First-principles data

1. low-cristobalite SiO$_2$ (101) facet terminated by single silanols at 4.9/nm², C atom (in C4H10AlO4; bonded to 3 H and C; one of 2 alike) of the adsorbed product of the step O-AlMe(OiPr)* + O3 → O-AlMe(OCMe2-OOOH)* (earlier: AlMe2(OiPr) monomer binds at O-H and loses Me as CH4), at a coverage of 0.61/nm²: PBEsol ΔSCF on r2SCAN+rVV10 geometries (remark: its lab check passed, but had no case like this; the product may have lower forms) E$_B$(C 1s) (adsorbate-free surface E$_{vac}$ = 0, calibrated to one experimental line) 290.32 eV
2. clean (0001) surface of ruthenium, C atom (bonded to 3 C and Ru; one of 2 alike) of intact adsorbed tricarbonyl(2,3-dimethylbutadiene)ruthenium, at a coverage of 0.99/nm²: RPBE ΔSCF on r2SCAN+rVV10 geometries (remark: its lab check passed, but had no case like this; at best metastable, as a reacted form is lower; a charge-transfer final state, so the main line may lie higher) Fermi-referenced C 1s XPS binding energy calibrated to a single measured peak 284.81 eV